First-principles data

| Compound | Space group | System | Method | Remark | Result |
|---|---|---|---|---|---|
| SnGe2SeTeS | Cm | - | r2SCAN | doubtful: it relaxed to a cell whose proportions differ from the given one's by over 8% | frequency of the highest optical mode at Γ in the computed cell 277.5 1/cm; mixing energy relative to SnGe2SeTe2 and SnGe2SeS2 in the P3m1 structure 12.50 meV per atom |
| ThGeSe | I4/mmm | - | MACE-MPA-0 (machine-learned potential) | - | frequency of the highest optical mode at Γ in the computed cell 169.4 1/cm |
| Cd6Se3TeS2 | P31m | - | SG4 | - | frequency of the highest optical mode at Γ in the computed cell 275.0 1/cm; mixing energy relative to Cd2SeTe and Cd2SeS in the P3m1 structure -4.126 meV per atom |
| NiSnGe | F-43m | - | MACE-MPA-0 (machine-learned potential) | - | frequency of the highest optical mode at Γ in the computed cell 196.7 1/cm; mixing energy relative to NiSn2 and NiGe2 in the Fm-3m structure 15.74 meV per atom |
| ZnHgSnGeP4 | I-4 | - | AM05 | - | frequency of the highest optical mode at Γ in the computed cell 376.3 1/cm; mixing energy relative to Hg2SnGeP4 and Zn2SnGeP4 in the I-4 structure -3.524 meV per atom |
| CuCN2 | Cmcm | - | PBEsol | doubtful: the cells may be in different spin or electronic states, so their differences needn't come from the stated change | frequency of the highest optical mode at Γ in the computed cell 1943 1/cm |
| TlInSeBr6 | I-4 | - | r2SCAN | - | frequency of the highest optical mode at Γ in the computed cell 207.7 1/cm |
| CdPb2SSe2 | Cmc21 | - | r2SCAN | - | frequency of the highest optical mode at Γ in the computed cell 250.4 1/cm |
| HfO2 (hafnium(IV) oxide) | Pbcn | - | r2SCAN | doubtful: two programs disagree under PBEsol | frequency of the highest optical mode at Γ in the computed cell 786.8 1/cm |
| Cs2FeGeTe4 | I-42m | - | r2SCAN | doubtful | frequency of the highest optical mode at Γ in the computed cell 232.5 1/cm |
| CdAg2Zn | C2/m | - | PET-OMat-S (machine-learned potential) | doubtful: it relaxed to a cell whose proportions differ from the given one's by over 8% | frequency of the highest optical mode at Γ in the computed cell 159.7 1/cm |
| BeCd3Se4 | P-43m | - | r2SCAN+D4 | - | frequency of the highest optical mode at Γ in the computed cell 423.1 1/cm |
| Ga2SnS | I-42d | - | HSE06 | - | frequency of the highest optical mode at Γ in the computed cell 258.7 1/cm |
| FrCdI3 | Pm-3m | - | optPBE-vdW | - | frequency of the highest optical mode at Γ in the computed cell 99.93 1/cm; ν (Hill average) 0.290; longitudinal wave velocity of the polycrystalline aggregate 2.493 km s⁻¹; polycrystalline transverse sound velocity 1.355 km s⁻¹; Debye temperature (elastic) 127.2 K |
| BaSrCaRuO6 | I-4 | - | HSE06 | - | frequency of the highest optical mode at Γ in the computed cell 775.1 1/cm; maximum spin magnetic moment on a single atom 1.164 μ_B |
| NiO | R-3m | -1.5% uniaxial strain along [11-20] | rigid-ion Morse (force field) | - | frequency of the highest optical mode at Γ in the computed cell 728.7 1/cm; strain energy per atom 1.973 meV per atom; uniaxial stress (tension positive) -4.593 GPa |
| AgAuN4Te2 | P-1 | - | r2SCAN+D3(BJ) | - | frequency of the highest optical mode at Γ in the computed cell 2401 1/cm |
| MgMnPt2 | Pmmm | at 4.5 GPa | SevenNet-0 (machine-learned potential) | - | frequency of the highest optical mode at Γ in the computed cell 273.8 1/cm |
| MgZn7Si4 | P-43m | - | PBEsol | - | frequency of the highest optical mode at Γ in the computed cell 349.5 1/cm; mixing energy relative to Mg2Si and Zn2Si in the Fm-3m structure 6.729 meV per atom |
| LiScPt | P21/m | - | PET-MAD-S 1.6 (machine-learned potential) | - | frequency of the highest optical mode at Γ in the computed cell 492.3 1/cm |
| Ba2SrMnReO8 | R3m | - | PET-OMat-S (machine-learned potential) | - | frequency of the highest optical mode at Γ in the computed cell 885.6 1/cm |
| ZnInGaTe2Se2 | C2 | - | LDA | - | frequency of the highest optical mode at Γ in the computed cell 230.6 1/cm; mixing energy relative to ZnIn2Te2Se2 and ZnGa2Te2Se2 in the C2 structure 6.919 meV per atom |
| Hf2VPd2 | I4/mmm | - | MACE-MPA-0 (machine-learned potential) | - | frequency of the highest optical mode at Γ in the computed cell 150.7 1/cm |
| Y5P | C2/m | - | PET-MAD-S 1.6 (machine-learned potential) | - | frequency of the highest optical mode at Γ in the computed cell 344.2 1/cm |
| FrBaF3 | R3c | - | r2SCAN | - | frequency of the highest optical mode at Γ in the computed cell 384.0 1/cm |
| Ga3BN4 | P-43m | - | HSE06 | - | frequency of the highest optical mode at Γ in the computed cell 762.9 1/cm; mixing energy relative to GaN and BN in the F-43m structure 216.8 meV per atom |
| In3AlN2P2 | Amm2 | - | r2SCAN | - | frequency of the highest optical mode at Γ in the computed cell 498.1 1/cm |
| BeMg3SeTe2S | Cm | - | r2SCAN | - | frequency of the highest optical mode at Γ in the computed cell 445.6 1/cm |
| Sr4MnCuO6 | C2/m | - | r2SCAN | - | frequency of the highest optical mode at Γ in the computed cell 564.0 1/cm; maximum spin magnetic moment on a single atom 2.922 μ_B; mixing energy relative to Sr2CuO3 and Sr2MnO3 in the Immm structure -5.129 meV per atom |
| BeMg3TeS3 | Cm | - | r2SCAN | - | frequency of the highest optical mode at Γ in the computed cell 468.9 1/cm; mixing energy relative to BeMg3Te4 and BeMg3S4 in the Cm structure 78.89 meV per atom |
| CaInSI | R3m | - | rVV10 | - | frequency of the highest optical mode at Γ in the computed cell 230.3 1/cm |
| CsKNb2O6 | R3m | - | PBEsol | - | frequency of the highest optical mode at Γ in the computed cell 842.3 1/cm |